DFT results

crystal; space group; case; method; result
AgCNSe; Pnnm, no. 58; (010) in-plane biaxial strain of +2.4%; HSE12; calculated electronic band gap 3.44 eV
La2MnAlO6; P4/mmm, no. 123; -; HISS; total magnetic moment per atom 0.40 Bohr magnetons per atom